Computed values

1. rock salt magnesium sulphide [Fm-3m, no. 225], (1 1 0) face, 5.5 Å film: PW91 electron affinity 3.9 eV
2. wurtzite aluminium arsenide, (10-10) face, 6.9 Å film: r2SCAN+D4 electron affinity 3.8 eV; vs observed: AlAs (zincblende, F-43m): electron affinity 3.5 eV (298 K)
3. rhombohedral BiSbSe3 [R3m, no. 160], 2D sheet, 1 layer: HSEsol (remark: doubtful) electron affinity 5.0 eV
4. Al2Se3 [Cc], (010) surface, 10.0 Å film: PBE0@PBE electron affinity 3.5 eV
5. 3R-molybdenum(IV) sulfide, 2D sheet, 1 layer: optB88-vdW electron affinity 4.4 eV; vs observed: MoS2 (P63/mmc): electron affinity 4 eV
6. ilmenite-type zinc tin trioxide, (0001) face, 9.4 Å film: PBE+D3 electron affinity 4.5 eV
7. Sn2PbGe3Se6, 2D sheet: rSCAN (remark: doubtful) electron affinity 3.7 eV
8. α-quartz SiO2 [P3221], (0001) surface, 11.0 Å film: RPBE electron affinity 4.5 eV; vs observed: SiO2 (amorphous): electron affinity 0.9 eV (300 K, approximate)